[PBE] tetragonal Hf₂CN [P4/mmm, tetragonal], (001) in-plane biaxial strain of -0.8%: density of states within about 0.2 eV of the Fermi level = 0.221 states/eV per atom, mean Fermi velocity = 8.964 10⁵ m/s, energy relative to the unstrained cell = 3.187 meV/atom, mean in-plane stress, positive in tension = -5.202 GPa
[PBE+D3(BJ)] trigonal ordered W₀.₅Mo₀.₅S₁.₅Se₀.₅ [P3m1, trigonal], (0001) in-plane biaxial strain of +0.5%: energy relative to the unstrained cell = 0.676 meV/atom, mean in-plane stress, positive in tension = 1.356 GPa